Calculated properties

elemental ruthenium (P6_3/mmc), tungsten as a solute on the (0001) face, (01-19) vicinal slab, no reconstruction, alternating A/B steps, avg. terrace width 10.5 Å, step type: B (close-packed, triangular microfacet), coverage: 1 W per 8.1 Å of step, adatom site: terrace hcp by PBEsol → local magnetic moment on W 0.0 μB